Simulation summary

GFN1-xTB (tight binding) gives a neutral Ge vacancy (site 4 of 6) in SnGe11 (space group P-4m2) (24-atom cell) a computed electronic gap between occupied and empty levels of 0.000 eV.

r2SCAN+SOC gives Vac_Te[0] (next to 6 In) in In₂GeSTe₂ (space group P3m1) (24-atom cell) a density of states within about 0.4 eV of the Fermi energy of 0.282 states/eV per atom.